Computed values

When the (100) surface plane of Au (space group No. 139) (5.1-Å-thick slab) is calculated with DFT (PBE), the density of states within about 0.2 eV of the Fermi energy is 0.295 states/eV per atom.

We ran rVV10 on a (111) thin film of Nb3Sn (≈7 Å thick, Sn → Au substitution at the outermost Sn sites) (remark: doubtful) and found that its density of states within about 0.2 eV of the Fermi energy is 1.268 states/eV per atom.

We ran DFT (PBE) on CaCu2ZrSn2 (space group No. 160) and found that its density of states within about 0.2 eV of the Fermi energy is 0.206 states/eV per atom.

When NiAl (space group No. 166) is calculated with AM05, the density of states within about 0.2 eV of the Fermi energy is 0.396 states/eV per atom and the average Fermi velocity is 6.373 10⁵ m/s.